First-principles data

Q: What does LC-ωPBE-D3(BJ)/SMD//B3LYP-D4 give for Si-O bond breaking by HF in the water-solvated Si(CH3)(OH)2-OH cluster model of a low-permittivity organosilicate (microsolvated by 3 extra waters, 1 mol/L etchant, associative route) (remark: this method missed its lab check)?
A: The Gibbs energy barrier at 25 °C (largest rise from the reactants or any minimum reached first) is 78.4 kJ/mol and the log10 of the Eyring rate per bond in s⁻¹ (25 °C, 1 mol/L of etchant) is -1.0.

Task: estimate the ωB97M-V/C-PCM//B3LYP-D4 result for the aqueous cleavage of the Si-O bond of SiH(OH)2-OSiH3 (a cluster model of hydrogen silsesquioxane) by HF2⁻ (3 further explicit waters, etchant at 1 mol/L, associative path) (remark: this method missed its lab check).
Answer: Gibbs energy barrier at 25 °C (largest rise from the reactants or any minimum reached first) 40.4 kJ/mol and log10 of the Eyring rate per bond in s⁻¹ (25 °C, 1 mol/L of etchant) 5.7